formula	system	functional	remark	result
clean Co(0001) surface	reaction Hf(NMe2)4 → Hf(NMe2)3* + NMe2* (Hf(NMe2)4 = tetrakis(dimethylamido)hafnium) at a full inhibitor layer of butanethiol (bound by BuSH → C4H9S* + ½ H2; 6.1 per nm²), 1.47 nm² slab cell, gas phase at 10 Pa	transition-state theory on rev-vdW-DF2//r²SCAN+rVV10	not checked against measurements; a structure isn't fully relaxed; a surface atom is drawn up, over an unknown barrier; an inhibitor lifts off the surface, over an unknown barrier; from a constrained structure, not a true saddle; includes a rearrangement of the surface; the inhibitors move aside, over an unknown barrier; with estimated vibrations	Arrhenius activation energy of the reaction from the adsorbed state (250 °C) 4.65 eV; log10 of the rate constant of the reaction from the adsorbed state in s⁻¹ (250 °C) -34.9; log10 of the reaction probability per collision (250 °C) -51.0
bare Mo(110)	reaction Mo(C6H6)2 → C12H11Mo* + H* (by C-H scission) at a full inhibitor layer of (dimethylamino)trimethylsilane (bound by SiMe3(NMe2) → SiC5H14N* + ½ H2; 2.0 per nm²), less one molecule per cell,, 1.54 nm² cell, gas at 10 Pa	transition-state theory on r²SCAN+rVV10	not checked against measurements; with estimated vibrations	Arrhenius activation energy of the reaction from the adsorbed state (250 °C) 0.11 eV; log10 of the prefactor of the reaction from the adsorbed state in s⁻¹ (250 °C) 13.1; log10 of the rate constant of the reaction from the adsorbed state in s⁻¹ (250 °C) 12.1; log10 of the reverse rate constant in s⁻¹ (250 °C) 7.2
non-crystalline SiO2 with 4.1 surface OH groups per square nanometer	reaction O-H* + Hf(OiPr)4 → O-Hf(OiPr)3* + iPrOH (Hf(OiPr)4 = tetraisopropoxohafnium) at a full inhibitor layer of (dimethylamino)trimethylsilane (bound by SiMe3(NMe2) + H* → SiC3H9* + C2H7N; 2.8 per nm²), 1.45 nm² slab cell, gas phase at 10 Pa	transition-state theory on r²SCAN+rVV10	not checked against measurements; one patch of a glass that a learned potential made; the slab has a lower form; with estimated vibrations	Arrhenius activation energy of the reaction from the adsorbed state (250 °C) 1.09 eV; log10 of the prefactor of the reaction from the adsorbed state in s⁻¹ (250 °C) 9.6; log10 of the rate constant of the reaction from the adsorbed state in s⁻¹ (250 °C) -0.9; log10 of the reverse rate constant in s⁻¹ (250 °C) 10.1; log10 of the reaction probability per collision (250 °C) -13.9
amorphous TiO2 with 4.1 OH per nm²	reaction O-[C3H9Si]* + HfCl4 → O-HfCl3* + [C3H9Si]Cl at a full inhibitor layer of (dimethylamino)trimethylsilane (bound by SiMe3(NMe2) + H* → SiC3H9* + C2H7N; 3.4 per nm²), 1.46 nm² cell, gas at 10 Pa	transition-state theory on HSE06-D3(BJ)//r²SCAN+rVV10	not checked against measurements; from a constrained structure, not a true saddle; one patch of a glass that a learned potential made; the top may be a constrained point on the way into the layer; with estimated vibrations	Arrhenius activation energy of the reaction from the adsorbed state (250 °C) 0.40 eV; log10 of the rate constant of the reaction from the adsorbed state in s⁻¹ (250 °C) 8.2; log10 of the reaction probability per collision (250 °C) -3.9
non-crystalline Al2O3 with 7.2 surface OH groups per square nanometer	reaction [C5H7O2]* + Ru(tmm)(CO)3 → [C5H7O2]Ru(tmm)(CO)2* + CO (Ru(tmm)(CO)3 = tricarbonyl(trimethylenemethane)ruthenium) at a full inhibitor layer of acetylacetone (enol) (bound by Hacac + OH* → C5H7O2* + H2O; 3.6 per nm²), less one molecule per cell,, 1.11 nm² slab cell, gas phase at 10 Pa	transition-state theory on r²SCAN+rVV10	not checked against measurements; an unconfirmed saddle; one patch of a glass that a learned potential made; the slab has a lower form; with estimated vibrations	Arrhenius activation energy of the reaction from the adsorbed state (250 °C) 1.86 eV; log10 of the prefactor of the reaction from the adsorbed state in s⁻¹ (250 °C) 12.0; log10 of the rate constant of the reaction from the adsorbed state in s⁻¹ (250 °C) -6.0; log10 of the reverse rate constant in s⁻¹ (250 °C) 5.7; log10 of the reaction probability per collision (250 °C) -20.2
clean Ru(0001) surface	reaction Hf(MeCp)2Me(OMe) → C14H19HfO* + H* (by C-H scission; Hf(MeCp)2Me(OMe) = methoxo(methyl)bis(methylcyclopentadienyl)hafnium) at a full inhibitor layer of ethanol (bound by EtOH → C2H5O* + ½ H2; 5.7 per nm²), less one molecule per cell,, 1.57 nm² slab cell, gas phase at 10 Pa	transition-state theory on rev-vdW-DF2//r²SCAN+rVV10	not checked against measurements; an unconfirmed saddle; the inhibitors move aside, over an unknown barrier; with estimated vibrations	Arrhenius activation energy of the reaction from the adsorbed state (250 °C) 0.71 eV; log10 of the rate constant of the reaction from the adsorbed state in s⁻¹ (250 °C) 3.6; log10 of the reverse rate constant in s⁻¹ (250 °C) 8.7; log10 of the reaction probability per collision (250 °C) -10.8
amorphous WO3, OH coverage 4.1 nm⁻² (native WOx model)	reaction Ru(dmbd)(CO)3 → Ru(dmbd)(CO)2* + CO (Ru(dmbd)(CO)3 = tricarbonyl(2,3-dimethylbutadiene)ruthenium), 1.46 nm² slab cell, gas phase at 10 Pa	transition-state theory on optB88-vdW//r²SCAN+rVV10	r2SCAN+rVV10 missed its lab check on sticking probabilities; a lower path may exist; one patch of a glass that a learned potential made	Arrhenius activation energy of the reaction from the adsorbed state (250 °C) 1.52 eV; log10 of the rate constant of the reaction from the adsorbed state in s⁻¹ (250 °C) -1.2; log10 of the reverse rate constant in s⁻¹ (250 °C) 11.4; log10 of the reaction probability per collision (250 °C) -10.9
a-Si3N4 with 4.3 NH2/nm² and 4.3 NH/nm²	reaction N-H* + Hf(NMe2)4 → N-Hf(NMe2)3* + HNMe2 (Hf(NMe2)4 = tetrakis(dimethylamido)hafnium) at a full inhibitor layer of hexafluoroacetylacetone (enol) (bound by Hhfac + NH2* → C5HO2F6* + NH3; 1.7 per nm²), 1.16 nm² slab cell, gas phase at 10 Pa	transition-state theory on r²SCAN+rVV10	not checked against measurements; its edge-sharing tetrahedra may be unusually reactive; one patch of a glass that a learned potential made; the slab has a lower form; with estimated vibrations	Arrhenius activation energy of the reaction from the adsorbed state (250 °C) 1.83 eV; log10 of the prefactor of the reaction from the adsorbed state in s⁻¹ (250 °C) 8.6; log10 of the rate constant of the reaction from the adsorbed state in s⁻¹ (250 °C) -9.0; log10 of the reaction probability per collision (250 °C) -21.9
bare W(110)	reaction HfCp(NMe2)3 → C11H22HfN3* + H* (by C-H scission; HfCp(NMe2)3 = (cyclopentadienyl)tris(dimethylamido)hafnium) at a full inhibitor layer of diethyl sulfide (bound by Et2S → C2H5S* + C2H5*; 2.7 per nm²), 1.48 nm² cell, gas at 10 Pa	transition-state theory on optB88-vdW//r²SCAN+rVV10	not checked against measurements; the inhibitors move aside, over an unknown barrier; with estimated vibrations	Arrhenius activation energy of the reaction from the adsorbed state (250 °C) 1.44 eV; log10 of the rate constant of the reaction from the adsorbed state in s⁻¹ (250 °C) -5.7; log10 of the reverse rate constant in s⁻¹ (250 °C) 10.0; log10 of the reaction probability per collision (250 °C) -16.9
monoclinic ZrO2(-111), hydroxylated (4.5 bridging OH per nm²)	reaction O-H* + Ru(tmm)(CO)3 → O-Ru(CO)3(tmm·H)* (Ru(tmm)(CO)3 = tricarbonyl(trimethylenemethane)ruthenium) at a full inhibitor layer of 3-hexyne (bound by hexyne + H* → C6H11*; 3.0 per nm²), 1.33 nm² slab cell, gas phase at 10 Pa	transition-state theory on ωB97M-V//r²SCAN+rVV10	not checked against measurements; a higher saddle may lie on the way; with estimated vibrations	Arrhenius activation energy of the reaction from the adsorbed state (250 °C) 3.82 eV; log10 of the rate constant of the reaction from the adsorbed state in s⁻¹ (250 °C) -23.6; log10 of the reverse rate constant in s⁻¹ (250 °C) 4.3; log10 of the forward rate per site in s⁻¹, ignoring the reverse reaction (250 °C) -33.1
non-crystalline HfO2 with 6.7 surface OH groups per square nanometer	reaction O-H* + Ru(EtCp)2 → O-Ru(EtCp)* + EtCpH (Ru(EtCp)2 = bis(ethylcyclopentadienyl)ruthenium) at a full inhibitor layer of butanethiol (bound by BuSH + OH* → C4H9S* + H2O; 3.3 per nm²), less one molecule per cell,, 1.19 nm² slab cell, gas phase at 10 Pa	transition-state theory on r²SCAN+rVV10	not checked against measurements; a lower path may exist; one patch of a glass that a learned potential made; with estimated vibrations	Arrhenius activation energy of the reaction from the adsorbed state (250 °C) 2.22 eV; log10 of the prefactor of the reaction from the adsorbed state in s⁻¹ (250 °C) 12.5; log10 of the rate constant of the reaction from the adsorbed state in s⁻¹ (250 °C) -8.9; log10 of the reverse rate constant in s⁻¹ (250 °C) 4.7; log10 of the forward rate per site in s⁻¹, ignoring the reverse reaction (250 °C) -14.0
clean Cu(111) surface	reaction RuO4 → RuO3* + O* at a full inhibitor layer of pyrrole (bound by pyrrole → C4H4N* + ½ H2; 4.0 per nm²), less one molecule per cell,, 1.48 nm² slab cell, gas phase at 10 Pa	transition-state theory on optB88-vdW//r²SCAN+rVV10	not checked against measurements; with estimated vibrations	Arrhenius activation energy of the reaction from the adsorbed state (250 °C) 1.10 eV; log10 of the rate constant of the reaction from the adsorbed state in s⁻¹ (250 °C) 2.6; log10 of the forward rate per site in s⁻¹, ignoring the reverse reaction (250 °C) 2.6
Si0.5Ge0.5(100), with OH on each dimer's Si and H on its Ge, on alternate sides of the row	reaction OH* + aniline → NHPh* + H2O, 1.22 nm² cell, gas at 10 Pa	transition-state theory on ωB97M-V//r²SCAN+rVV10	r2SCAN+rVV10 missed its lab check on sticking probabilities; one random arrangement of the alloy; with estimated vibrations	Arrhenius activation energy of the reaction from the adsorbed state (250 °C) 1.55 eV; log10 of the rate constant of the reaction from the adsorbed state in s⁻¹ (250 °C) -2.9; log10 of the reverse rate constant in s⁻¹ (250 °C) -0.4; log10 of the reaction probability per collision (250 °C) -13.9
Cu2O(100) with 5.6 bridging OH/nm² (model of native copper oxide)	reaction O-H* + MoOCl4 → O-MoOCl3* + HCl, 1.43 nm² slab cell, gas phase at 10 Pa	transition-state theory on r²SCAN+rVV10	this method missed its lab check on sticking probabilities; a spin crossing wasn't calculated; an electron probably moves on adsorption; with estimated vibrations	Arrhenius activation energy of the reaction from the adsorbed state (250 °C) 0.55 eV; log10 of the prefactor of the reaction from the adsorbed state in s⁻¹ (250 °C) 12.5; log10 of the rate constant of the reaction from the adsorbed state in s⁻¹ (250 °C) 7.2
pristine (100) surface of TiN	reaction MoF6 → MoF5* + F* at a full inhibitor layer of aniline (bound by aniline → C6H6N* + ½ H2; 4.5 per nm²), less one molecule per cell,, 1.78 nm² slab cell, gas phase at 10 Pa	transition-state theory on optB88-vdW//r²SCAN+rVV10	not checked against measurements; from a constrained structure, not a true saddle; the adsorbed precursor is ionized, so this holds only at about one per cell; the rate leaves out the wait in a deeper state, so may be far too fast; the top may be a constrained point on the way into the layer; with estimated vibrations	Arrhenius activation energy of the reaction from the adsorbed state (400 °C) 0.11 eV; log10 of the rate constant of the reaction from the adsorbed state in s⁻¹ (400 °C) 11.3
silicon (100) surface, 2×1 dimer reconstruction, with one chlorine atom on each dimer atom	reaction Cl* + AsH3 → AsH2* + HCl, 1.18 nm² slab cell, gas phase at 10 Pa	transition-state theory on rev-vdW-DF2//r²SCAN+rVV10	this method missed its lab check on sticking probabilities	Arrhenius activation energy of the reaction from the adsorbed state (250 °C) 1.06 eV; log10 of the rate constant of the reaction from the adsorbed state in s⁻¹ (250 °C) 0.4; log10 of the reverse rate constant in s⁻¹ (250 °C) 8.5; log10 of the reaction probability per collision (250 °C) -13.1